Computed values

Formula, Symmetry, Case, Theory, Remark, Result
rutile TiO2 supercell (8 formula units) with 1 Al and 1 Ta substituting for Ti atoms, -, "lowest arrangement found, (110) film at -2% biaxial strain, space group Cm, the ideal rutile cell's axes a ≤ b, single domain at 0 K and fixed strain", r2SCAN+rVV10 with PBEsol's Born charges and ε∞, "this method missed its lab check; for one orientation of the dopants; the cell is polar, so this may be a frozen ferroelectric's response; undoped rutile TiO2 comes out much too soft", average static permittivity ⟨εs⟩ 64.1; static relative permittivity along the film normal 102; a-axis static dielectric constant 69.4; static relative permittivity along the b axis 69.4; static relative permittivity along the c axis 53.5
"monoclinic (P21/c) HfO2 with Y on 6.25% of the cation sites, Gd on 6.25% of the cation sites and compensating vacancies on 3.12% of the O sites", -, "stress-free, one quasi-random Hf28Y2Gd2O62 cell", r2SCAN+rVV10, -, direction-averaged clamped-strain static permittivity 17.2; smallest principal component of the clamped static dielectric tensor 14.8; middle eigenvalue of the static dielectric tensor at fixed strain 17.6; highest principal component of the static clamped-strain permittivity 19.1
quartz (SiO2), "P3221, No. 154", "P–vacancy defect pair (P_Si–Va_Si), charge 0, spin 1/2, about C1 symmetry, nucleus: Si with 4 O at 1.60 to 1.69 Å, 2.44 Å from the atom with the most spin", HSE06 hybrid DFT, -, net spin within the atom's Voronoi cell 0.005 electrons; s contribution to the site's PAW-sphere spin magnetisation -0.001 electrons; integrated d spin density inside the atomic PAW sphere 0.003 electrons
"p(2×1)-O/Mo(110) (0.5 ML, threefold hollow)", -, "surface Mo atom (bonded to O and 10 Mo, and to O of the adsorbate; 1.1 Å below the adsorbate-free surface's top heavy atom; one of 2 alike) beside reacted SiMe3(OMe) (split into C3H9Si (on O) and CH3O (on Mo)), coverage 0.89 per nm²", r2SCAN+rVV10, other products may be lower, Mo-O bond distance 2.08 Å; minimum bond distance r_min(Mo–Mo) 2.60 Å; Mo-Mo bond length (max) 3.24 Å; Mo(surface)-O(adsorbate) bond distance 2.20 Å
"initially bare rutile TiO2(110), after replacing 2.6 O per nm² by 2 F each", -, "reaction O(surface) + F2(g) → 2 F(surface) + 1/2 O2(g), 1.15 nm² cell", rev-vdW-DF2//r2SCAN+rVV10, not checked against measurements; sensitive to the slab's thickness, mean reaction energy between zero coverage and this coverage -4.61 eV
Li + Ir system (two neutral atoms in free space), -, "lowest electronic state found, relative to the separate atoms", scalar-relativistic r2SCAN, not checked against measurements, interatomic potential at 0.125 Å 9564.6 eV; interatomic potential at 0.15 Å 6796.8 eV; interatomic potential at 0.2 Å 3748.7 eV; interatomic potential at 0.25 Å 2282.8 eV; interatomic potential at 0.3 Å 1494.9 eV; interatomic potential at 0.35 Å 1022.1 eV
reaction Ru(Me-amd)2(CO)2* → Ru(Me-amd)(CO)2* + Me-amd* on Ru(0001) precovered with 10.1 H per nm², -, "1.59 nm² cell, Me-amd: N,N'-dimethylacetamidinate", RPBE//rev-vdW-DF2, the search may have missed a lower arrangement of the layer; DFT didn't follow the whole path, TS energy vs. gas-phase reactant 0.75 eV
"Si(111), with one F on each top Si atom", -, "etch step (*Si)SiF3 + HCl(g) → *SiH + SiClF3(g) (HCl breaking the last Si-Si back bond; once the site has reacted with 2 F2), 1.15 nm² cell", rev-vdW-DF2//r2SCAN+rVV10, r2SCAN+rVV10 missed its lab check on barriers; a lower path may exist; an adsorbed atom starts beneath the surface; may include the relief of strain in an etched pit; other bonds change too, reverse barrier from the adsorbed products 2.43 eV
reaction Co(CH3CH(CH3)NCHCHNC(CH3)CH3)(iPr-dad)* → Co(iPr-dad)* + CH3CH(CH3)NCHCHNC(CH3)CH3* on Al/Co-terminated CoAl(110), -, "iPr-dad: 1,4-diisopropyl-1,4-diazabutadiene", rev-vdW-DF2, "this method missed its lab check; the program warned about an electronic state; the barrier may be far too high, as the path may not begin at the reactant's lowest pose", activation barrier relative to the adsorbed reactant 1.46 eV
aqueous cleavage of the Ge-S bond of Ge(OH)3-SGeH3 (a cluster model of sulfur-passivated germanium) by HF with H3O⁺, -, "3 further explicit waters, etchant at 1 mol/L, its parts already together, associative path", PBE0-D3(BJ)/SMD//B3LYP-D4, "this method missed its lab check; in ωB97M-V/SMD it lies below a neighboring minimum, so is no barrier from that side", "relative Gibbs energy of TS1 (Ge-F bond forming and H transfer, 25 °C, separated reactants taken as zero) 44.2 kJ mol⁻¹; free energy at 25 °C of the third activated complex (cleavage of the Ge-S bond) with the separated reactants taken as zero 58.5 kJ mol⁻¹"
gas-phase reaction Ru(allyl)2(CO)2 → Ru(allyl)2(CO) + CO, -, -, a collision-limit estimate on PBE0-D3(BJ), not checked against measurements, "log10(k∞,max/s⁻¹) at 200 °C -0.2; log10(k∞,max/s⁻¹) at 300 °C 3.0; log10(k∞,max/s⁻¹) at 400 °C 5.3"
a single Au adatom on W(110), -, -, RPBE, the same calculation in r2SCAN+rVV10 missed its lab check on metal adatoms, atomic adsorption energy with respect to the isolated atom (negative means binding) -3.204 eV